DFT results

[r²SCAN] amorphous Ga-Zn-O with Ga:Zn = 1:5, Zn atom (bonded to 4 O at 1.94 to 2.07 Å) (the lower in coupling of 2 such), pristine structure from quench run 4 (remark: such values missed their lab check; a learned potential made the glass): quadrupole coupling C_Q of ⁶⁷Zn = 13.4 MHz, field-gradient asymmetry η = 0.84
[HSE06 on r2SCAN geometries] amorphous In-Zn-O with In:Zn = 1:5, Zn atom (bonded to 4 O; 2.39 Å from the defect) at an O vacancy (charge +2; the missing O was bonded to 4 Zn; nearest metals Zn at 1.7 Å, Zn at 2.4 Å, Zn at 2.7 Å, Zn at 2.9 Å and In at 3.1 Å) (remark: such values missed their lab check; a learned potential made the glass; includes a lasting rearrangement of the glass): quadrupole coupling C_Q of ⁶⁷Zn = 19.3 MHz
[HSE06 on r2SCAN geometries] amorphous Ga-Zn-O with Ga:Zn = 1:2, Zn atom (bonded to 4 O; 3.29 Å from the defect) at an O vacancy (charge 0; the missing O was bonded to 4 Zn; nearest metals Zn at 1.5 Å, Zn at 1.6 Å, Zn at 1.9 Å, Zn at 2.2 Å and Zn at 3.1 Å) (remark: such values missed their lab check; a learned potential made the glass; the sign means little, as η is near 1): quadrupole coupling C_Q of ⁶⁷Zn = 25.7 MHz
[r²SCAN] amorphous phase of In-Ga-Zn-O with 2:1:3 cation stoichiometry, Zn atom (bonded to 4 O at 1.93 to 2.04 Å), pristine structure from quench run 6 (remark: such values missed their lab check; a learned potential made the glass; the sign means little, as η is near 1): quadrupole coupling C_Q of ⁶⁷Zn = 25.3 MHz, field-gradient asymmetry η = 0.94
[LAK on r2SCAN geometries] amorphous Ga-Zn-O with Ga:Zn = 1:1, Zn atom (bonded to 3 O; to 4 O without the defect; 2.38 Å from the defect) at an O vacancy (charge +2; the missing O was bonded to 1 Ga and 2 Zn; nearest metals Ga at 2.3 Å, Zn at 2.4 Å, Zn at 2.9 Å, Ga at 2.9 Å and Ga at 3.1 Å) (remark: such values missed their lab check; a learned potential made the glass): quadrupole coupling C_Q of ⁶⁷Zn = 56.4 MHz
[LAK on r2SCAN geometries] amorphous phase of In-Ga-Zn-O with 1:3:6 cation stoichiometry, Zn atom (neighbours O at 1.90, 1.91, 1.98 and 2.06 Å; nearest metal Ga at 2.87 Å; 2.47 Å from the defect) at an O vacancy (charge +2; the missing O was bonded to 1 In and 3 Zn; nearest metals Zn at 2.0 Å, Zn at 2.0 Å, In at 2.4 Å, Zn at 2.5 Å and Zn at 2.9 Å) (remark: such values missed their lab check; a learned potential made the glass): quadrupole coupling C_Q of ⁶⁷Zn = 24.1 MHz, field-gradient asymmetry η = 0.29